Computed values

a-SiO2 surface at a coverage of 4.1 OH/nm², band of the antisymmetric C-H stretch of CH3 bonded to N (the higher in wavenumber of 2 such; one mode per cell) at the reacting site after the step (O)2Hf(NEtMe)2* + H2O → (O)2Hf(NEtMe)(OH)* + HNEtMe (earlier: Hf(NEtMe)4 binds at O-H and loses NEtMe as HNEtMe, then the grafted group loses NEtMe as HNEtMe to another O-H), cell area 1.5 nm²
functional: rev-vdW-DF2
remark: one small patch, and a learned potential made the glass; the product may have lower forms
avg. bond length (stretching bonds): 1.102 Å